| Crystal | Space group | Case | Method | Result |
|---|---|---|---|---|
| WC (tungsten monocarbide) | P-6m2 | Ta diffusing by the vacancy mechanism, W-site substitutional–vacancy pair, vacancy also on the W site | r2SCAN | Q_Bader(Ta), lowest-energy state 1.89 e; μ(Ta) in the lowest-energy state 0 Bohr magnetons; relaxation volume in the lowest-energy state -0.4 Å^3; nearest tantalum-carbon separation in the lowest-energy state 2.19 Å; nearest tantalum-tungsten separation in the lowest-energy state 2.84 Å |
| HfC (hafnium monocarbide) | Fm-3m | Ta at the Hf position | r2SCAN | QTAIM atomic charge q(Ta) 2.08 e; local magnetic moment on Ta 0 Bohr magnetons; defect relaxation volume -3.4 Å^3; closest Ta-C contact 2.27 Å |
| baddeleyite (zirconium oxide) | - | Ta–Si defect pair (Ta_Zr–Si_Zr), charge -1, atom: Ta with 7 O at 1.98 to 2.23 Å, part of the defect | r2SCAN | ground-state Bader charge of Ta 2.90 e |
| IrSi | Pnma | Ta migration by the interstitial mechanism, axes b < a < c | r2SCAN | Q_Bader(Ta), lowest-energy state 1.68 e; μ(Ta) in the lowest-energy state 0 Bohr magnetons; relaxation volume in the lowest-energy state 25.5 Å^3; nearest tantalum-iridium separation in the lowest-energy state 2.61 Å; nearest tantalum-silicon separation in the lowest-energy state 2.65 Å |